Simulation summary

Pb2TiNbO6 (P4/mmm, #123)
functional: PBE
ΔEf: -2.1 eV per atom

Na2H3CO4F (P21/m, #11)
functional: PBE+D3(BJ)
theoretical energy band gap: 5.3 eV

YH2F (P4/mmm, #123), external pressure of 6 GPa
functional: r2SCAN
theoretical smallest direct gap: 2.668 eV

Al4O4TeSe (Cmmm, #65)
functional: r2SCAN
ΔEf: -1.9 eV per atom